Task: estimate the r²SCAN+rVV10 result for a monoclinic Mg₂InAl₃Te₄Se₄(110) slab in P2.
Answer: surface energy γ 0.6 J/m2

Task: estimate the r2SCAN result for a tetragonal Sc₅Zr₂Ta₃Os₁₀(103) slab in I4/mmm.
Answer: surface energy γ 3.0 J/m2

Q: What does r2SCAN give for a triclinic Sc₂SiO₅(101) slab in P1̄?
A: The surface energy γ is 1.2 J/m2.

Q: What does r2SCAN give for the (100) surface of HfTi2O in Cmmm?
A: The surface energy γ is 2.0 J/m2.

Task: estimate the r2SCAN result for the (310) surface of Fe5SiN6 in C2.
Answer: surface energy γ 1.7 J/m2

Task: estimate the r2SCAN result for a rhombohedral Ag₃BiS₃(011̄2) slab in R3c.
Answer: surface energy γ 0.3 J/m2

Task: estimate the r2SCAN result for the (101) surface of ZrGaAlGe in I-4m2.
Answer: surface energy γ 1.1 J/m2

Task: estimate the r2SCAN result for a rhombohedral SrLa₃Al₂Ir₂O₁₂(101̄1) slab in R3̄.
Answer: surface energy γ 1.6 J/m2

Q: What does r2SCAN give for an orthorhombic Ti₃Ta₅Ir₈Cu₃Si₈(102) slab in Amm2 (remark: may be polar)?
A: The surface energy γ is 2.0 J/m2.

Q: What does r2SCAN give for the (001) surface of YHf2VO8 in I-42m?
A: The surface energy γ is 0.9 J/m2.

Q: What does r2SCAN give for a trigonal Ni₂Ga₂Ge(011̄1) slab in P3m1 (treated as non-magnetic)?
A: The surface energy γ is 1.1 J/m2.

Task: estimate the PBEsol result for a monoclinic Os₂Si₂TeSe(011) slab in P2₁ (remark: may be polar).
Answer: surface energy γ 1.5 J/m2

Q: What does r2SCAN give for the (100) surface of A15 Mo3Sn in Pm-3n?
A: The surface energy γ is 2.1 J/m2.

Q: What does r²SCAN+rVV10 give for a cubic AlAs(311) slab (remark: may be polar)?
A: The surface energy γ is 1.3 J/m2.

Q: What does r2SCAN give for the (011) surface of YAgS2 in Pnma?
A: The surface energy γ is 0.6 J/m2.

Task: estimate the r2SCAN result for a monoclinic CaGa₂O₄(102̄) slab in P2₁/c.
Answer: surface energy γ 1.2 J/m2

Q: What does r2SCAN give for a tetragonal HfZrFe₄Si₂(210) slab in P4/mmm (treated as non-magnetic) (remark: may be polar)?
A: The surface energy γ is 2.8 J/m2.

Task: estimate the r2SCAN result for the (101) surface of LiSi2BO6 in I-42d.
Answer: surface energy γ 1.1 J/m2

Task: estimate the r²SCAN+rVV10 result for the (121) surface of Sr3GeO in Pnma.
Answer: surface energy γ 0.8 J/m2

Q: What does r2SCAN give for a monoclinic BaBeGeO₄(111) slab in P2₁/c?
A: The surface energy γ is 0.9 J/m2.

Task: estimate the r2SCAN result for the (1-20) surface of Ba24HgHf5O34(O2) in P1.
Answer: surface energy γ 0.6 J/m2

Task: estimate the r2SCAN result for an orthorhombic LaOsIrB₂(101) slab in Fdd2.
Answer: surface energy γ 1.9 J/m2

Task: estimate the r2SCAN result for a tetragonal CaCu₉In₂(110) slab in P4/mbm.
Answer: surface energy γ 1.4 J/m2

Task: estimate the r2SCAN result for a cubic Ca₃CdS₄(100) slab in Pm3̄m.
Answer: surface energy γ 0.4 J/m2